{"formula": "intermetallic CoCuAl3", "sg": "R3m", "case": "(11-20) surface, 6.8 Å film", "xc": "DFT (PBEsol)", "mean distance to the nearest neighbour [Å]": 2.464, "distance between the film's outermost nuclei [Å]": 5.768, "shortest distance between two atoms [Å]": 2.265}